At the HSE06 + spin-orbit coupling level, ZnIn2Te2S2 [P1] shows an undoped Seebeck coefficient at 900 K of -508 μV K⁻¹.